Q: What does MACE-MPA-0 (machine-learned potential) give for Ga3Al4P6As (R3m) (+2.4% (0001) biaxial strain)?
A: The atomic volume is 21.9 Å^3/atom.

Q: What does CHGNet 0.3.0 (machine-learned potential) give for PdCo2RhO6 (R3) (R3 order with 50% unlike pairs)?
A: The atomic volume is 10.7 Å^3/atom.